We ran r2SCAN meta-GGA on a Mo interstitial defect (Mo<sub>i</sub>) in wurtzite GaN (P6<sub>3</sub>mc) (ground-state configuration in each charge state) (remark: not checked against measurements) and found that its charge-state transition level (3+/2+) referenced to the VBM is 1.01 eV, its pressure derivative of the (+3/+2) level position above the valence-band maximum is -7 meV/GPa and its d[E<sub>C</sub> − ε(+3/+2)]/dP is 42 meV/GPa.
When P replacing Al (P<sub>Al</sub>) in α-Al<sub>2</sub>O<sub>3</sub> (μ<sub>tot</sub>(q = 0) = 0 μB, μ<sub>tot</sub>(q = -1) = 1 μB) is calculated with r2SCAN meta-GGA (remark: from an extrapolated curve; such values missed their lab check), the E<sub>rel</sub> (q = -1, from the q = 0 geometry) is 3.39 eV and the Huang–Rhys factor in charge state -1, starting from the geometry of charge state 0 is 70.
When SiH4 adsorbed on amorphous Si<sub>3</sub>N<sub>4</sub>, surface groups: 4.3 NH<sub>2</sub>/nm² + 4.3 NH/nm² (in-plane cell area 1.16 nm²) is calculated with r2SCAN+rVV10 (remark: one patch of a glass that a learned potential made; the slab has a lower form), the supercell dipole moment change due to adsorption, positive when the positive end points to the vacuum is -0.13 e Å, the zero-point energy (ZPE) contribution to the adsorption energy is 0.06 eV and the entropy change on adsorption (harmonic approximation, 250 °C, 1 bar) is -121 J/(mol K).
When an O vacancy near the interface of amorphous HfO<sub>2</sub> on single-layer WS<sub>2</sub> (1.1 Å into the amorphous HfO2 from interface 1, total charge +2, reaction: H in the O vacancy + H on a nearby anion → the vacancy + H2) is calculated with r2SCAN+rVV10 (remark: one path at one site in one model; may include a change elsewhere in the stack; the reactants have a lower arrangement; only H's modes are counted; not checked against measurements), the ΔE<sub>ZPE</sub>‡ (forward, H) is -0.125 eV, the zero-point energy contribution to the forward reaction barrier for deuterium is -0.089 eV, the zero-point shift of the backward barrier, protium is -0.066 eV, the ΔZPE of the reverse barrier with deuterium is -0.046 eV, the ZPE correction to ΔE<sub>rxn</sub> with ordinary hydrogen (protium) is -0.060 eV and the zero-point energy correction to the reaction energy, with deuterium is -0.042 eV.
We ran HSE06 (partly with r2SCAN force constants) + T-matrix and Boltzmann transport on a Na interstitial defect (Na<sub>i</sub>) in 3C-SiC (F-43m) (charge state +1, free-carrier scattering neglected, defect concentration 1 × 10²⁰ cm⁻³) (remark: the same calculation in r2SCAN missed its lab check on dopants that give free carriers; the defect's scattering is probably a little low; may not be converged in the phonon mesh) and found that its lattice thermal conductivity suppression (1 − κ<sub>L</sub>/κ<sub>L</sub>,0) at 300 K is 47 % and its excess thermal resistivity at 300 K is 1.6 m K/kW.
When NaCl-type MgO ((001)-oriented film, in-plane lattice constants fixed to those of NbN, space group I4/mmm) is calculated with r2SCAN+rVV10 (remark: not checked against measurements), the average Mg–ligand bond length is 2.130 angstrom, the min. Mg bond length is 2.038 angstrom, the Mg effective coordination number is 5.7, the maximum Mg displacement from the ideal position is 0.00 angstrom and the maximum O displacement from the ideal position is 0.00 angstrom.
We ran PBEsol on HSE06 geometries on a hafnium–oxygen divacancy (v<sub>Hf</sub>–v<sub>O</sub>) in HfZrO<sub>4</sub> (Pc) (polar orthorhombic phase, Hf and Zr in alternate (001) planes, charge -3, spin 1/2, on the O site with 2 Hf and 1 Zr at a mean 2.11 Å, about C1 symmetry, nucleus: O with 2 Hf at 2.10 to 2.32 Å and 2 Zr at 2.14 to 2.25 Å, 2.25 Å from the atom with the most spin) and found that its isotropic ¹⁷O HFCC is -13.0 MHz, its electron–nuclear dipolar coupling constant T for ¹⁷O (A∥ = A<sub>iso</sub> + 2T) is -4.23 MHz, its oxygen-17 quadrupole coupling constant (QCC) is -1.17 MHz and its spin density integrated over the atom's Voronoi cell is 0.072 electrons.
We ran r2SCAN + spin-orbit coupling on Pt<sub>3</sub>Sb (I4/mmm) (r2SCAN-relaxed structure) and found that its ρ₀λ product along a (constant mean free path approximation) is 44.3 ×10⁻¹⁶ Ω m², its ρλ along the c axis at constant λ is 155 ×10⁻¹⁶ Ω m² and its ρλ product (constant mean free path, from the direction-averaged conductivity) is 58.1 ×10⁻¹⁶ Ω m².